First-principles data

crystal	space group	method	total magnetic moment per atom [Bohr magnetons per atom]
Li8TcO6	R-3	r2SCAN meta-GGA	0.00
Rb2CuCl4·2H2O	P42/mnm	r2SCAN+U	0.08
CsRb2CdF6	P-1	r2SCAN meta-GGA	0.10
Fe2PtAu	Pmmm	r2SCAN meta-GGA	1.68
La2Co2GeSi	P4mm	r2SCAN meta-GGA	0.00
Y2Co15Ni2	R-3m	r2SCAN meta-GGA	1.39
RbMnGaF6	P312	r2SCAN+U	0.56
Y12Co6Ni	Im-3	r2SCAN meta-GGA	0.01